Formula, System, Theory, Generalised configuration coordinate offset ΔQ between the 0 and -1 charge states [amu^½ Å], Maximum ionic displacement between the 0 and -1 charge states [Å]
theta-alumina, "oxygen-site vacancy (V(O)), at the O site with 3 Al neighbors (average distance 1.79 Å), spin moment 0 μB in the 0 charge state and 1 μB in the -1 charge state", DFT-HSE06, 1.49, 0.13